At the HSE06 (relaxed in HSE06) level, an O vacancy in amorphous InGaZnO4 of low density (5.24 g/cm³) (Fermi level at the conduction band minimum, against ½O2) (remark: a learned potential made the glass; not checked against measurements) shows a sample-to-sample standard deviation of the sum of the lowest formation energy and the long-range migration barrier, charge state +2 of 0.27 eV.